Simulation summary

Calculations on Y8Ge5As [I-4] with r2SCAN yield an ω_p of 1.51 eV, a square root of the mean-square Fermi velocity of 1.65 ×10⁵ m/s, a ρ·λ of 38.9 ×10⁻¹⁶ Ω m², a lowest plasma frequency ω_p of 1.50 eV, a maximum Drude plasma frequency of 1.53 eV and a ρλ along the most favorable axis of 38.0 ×10⁻¹⁶ Ω m². Calculations on K2Sc2PaS6 [C2/m] with HSE06 yield a calculated band gap E_g of 1.6 eV. With r2SCAN+rVV10 shifted to the HSE06 gap, we obtain for KLiThS3 [Cmcm] a direct optical absorption onset E_onset at 1 μm⁻¹ of 4.04 eV, a calculated absorption edge offset above E_g of 0.32 eV, a direct optical absorption onset E_onset at 10 μm⁻¹ of 4.22 eV, an optical absorption coefficient for vertical transitions at a wavelength of 589 nm of 0.00 per μm and a photovoltaic efficiency limit of a 0.5 μm film from direct optical transitions of 0.0 %. With r2SCAN+rVV10, we obtain for Sr5Ca5Sb6 [Amm2] a second-order elastic constant C44 of 31.7 GPa, a second-order elastic constant C55 of 19.8 GPa and a second-order elastic constant C66 of 22.0 GPa. Calculations on CH5B9Br5Cs [P4/nmm] with r2SCAN+rVV10 yield an average net Bader charge per Cs atom of 0.87 e, an average net Bader charge per B atom of 0.76 e, an average net Bader charge per C atom of -2.36 e, an average net Bader charge per H atom of -0.45 e and an average net Bader charge per Br atom of -0.63 e. With r2SCAN, we obtain for Ba4Cu3Ga [Pmm2] a Ba 5d contribution to N(E_F) in states per eV per Ba atom of 1.04, a Cu 3d contribution to N(E_F) in states per eV per Cu atom of 0.098, a Ga 4s contribution to N(E_F) in states per eV per Ga atom of 0.014 and a Ga 4p contribution to N(E_F) in states per eV per Ga atom of 0.99. With r2SCAN, we obtain for Ti2Ni5Pt [Pbam] a real part of the dielectric function at 633 nm of 2.7 and an imaginary relative permittivity (2nk) at 633 nm of 52. With r2SCAN shifted to the HSE06 gap, we obtain for Li2Sn(OH)6 [P21/c] a n_b(589 nm) of 1.60, a refractive index at 589 nm normal to the ab plane of 1.60 and an a-axis refractive index at 589 nm of 1.62. Calculations on Y2NiAg [P4/mmm] with r2SCAN yield an average volume per atom of 21 A^3/atom. With r2SCAN, we obtain for MnAlGe [Amm2] a 4p orbital population per Ge atom (occupied states) of 2.8 and a band center ε_4p − E_F of occupied Ge states of -3.96 eV. Calculations on clinoenstatite (MgSiO3) with r2SCAN yield an average net Bader charge per Mg atom of 1.77 e, an average net Bader charge per Si atom of 3.32 e and an average net Bader charge per O atom of -1.70 e. With r2SCAN+U shifted to the HSE06 gap, we obtain for CuMgMn3O8 [Cm] a refractive index n at 8° from [100] (λ = 589 nm) of 2.32, a n(589 nm) nearly ⊥ ab of 2.35 and a n_b(589 nm) of 2.40.